First-principles data

Calculations on orthorhombic InSc₂YN₄ (Cmmm) (biaxially strained by -0.5% in the (001) plane) with PET-OMAD-S (machine-learned potential) yield a strain energy Es of 0.737 meV per atom and a mean biaxial stress (tension positive) of -1.944 GPa.

Calculations on purple plague (Al₂Au) (Fm3̄m) (biaxially strained by -1.5% in the (111) plane) with PET-OMat-S (machine-learned potential) yield a strain energy Es of 1.563 meV per atom and a mean biaxial stress (tension positive) of -1.419 GPa.

Calculations on Hg4Zn2S3Se3 (P3m1) (-0.75% biaxial strain in the (0001) plane) with PBEsol yield a strain energy Es of 0.785 meV per atom and a mean biaxial stress (tension positive) of -0.677 GPa.

Calculations on CuAlCOCl4 (P-1) (-0.5% uniaxial strain along [100]) with r2SCAN+D4 yield a strain energy Es of 0.037 meV per atom and an axial stress under uniaxial loading (tensile positive) of -0.070 GPa.

Calculations on monoclinic W₂SrO₆ (C2/m) (biaxially strained by -1% in the (001) plane) with BLYP yield a strain energy Es of 2.410 meV per atom and a mean biaxial stress (tension positive) of -2.589 GPa.

With mBEEF, we obtain for AlB2-type MgB₂ (P6/mmm) (-3% axial strain in the [112̄0] direction) (remark: doubtful) a strain energy Es of 10.79 meV per atom.

Calculations on monoclinic Zn₃MgS₂Te₂ (C2) (-1.6% axial strain in the [100] direction) with PET-OMat-S (machine-learned potential) yield a strain energy Es of 0.998 meV per atom and an axial stress under uniaxial loading (tensile positive) of -0.786 GPa.

With LDA, we obtain for trigonal Sn₂GeSe₃ (P3m1) (biaxially strained by +0.8% in the (112̄0) plane) a strain energy Es of 0.936 meV per atom and a mean biaxial stress (tension positive) of 0.771 GPa.

With PET-OMat-S (machine-learned potential), we obtain for Ta2PtPd (Cmmm) (+0.5% biaxial strain in the (001) plane) a strain energy Es of 1.300 meV per atom and a mean biaxial stress (tension positive) of 2.487 GPa.

Calculations on NiZrO3 (R-3) (+1.5% biaxial strain in the (10-10) plane, other dimensions held) with rigid-ion Morse (force field) yield a strain energy Es of 5.634 meV per atom and a mean biaxial stress (tension positive) of 4.904 GPa.

With r2SCAN, we obtain for orthorhombic Ga₂O₃ (Pbcn) (biaxially strained by +1% in the (100) plane) a strain energy Es of 1.988 meV per atom and a mean biaxial stress (tension positive) of 3.358 GPa.

With MACE-MPA-0 (machine-learned potential), we obtain for TaMo8 (I4/mmm) (+2.25% shear strain between [001] and [100]) a strain energy Es of 2.121 meV per atom and a shear component of the stress tensor of 1.905 GPa.

With PET-OMat-S (machine-learned potential), we obtain for rock-salt ScS (Fm-3m) (+3.6% uniaxial strain along [110], other dimensions held) a strain energy Es of 10.12 meV per atom and an axial stress under uniaxial loading (tensile positive) of 4.946 GPa.

Calculations on orthorhombic Rb₄I₃BrF₄ (Amm2) (uniaxially strained by +1.5% along [001], zero transverse strain) with PBEsol yield a strain energy Es of 1.112 meV per atom and an axial stress under uniaxial loading (tensile positive) of 0.789 GPa.

With SevenNet-0 (machine-learned potential), we obtain for monoclinic Rb₃BAs₂ (C2/c) (+3.6% shear, axes [001] and [010]) (remark: doubtful: it relaxed to a cell whose proportions differ from the given one's by over 8%) a strain energy Es of 0.770 meV per atom and a shear component of the stress tensor of 0.187 GPa.

With GFN1-xTB (tight binding), we obtain for face-centered cubic Ir (biaxially strained by -1.6% in the (111) plane) a strain energy Es of 8.812 meV per atom and a mean biaxial stress (tension positive) of -6.490 GPa.